First-principles data

A neutral Cr vacancy (VCr) in Cr₂B (I4/mcm) was studied in r2SCAN, where its energy of a vacancy of the least electronegative element equals 2.96 eV and its change of the net moment by a vacancy equals 0.00 μB.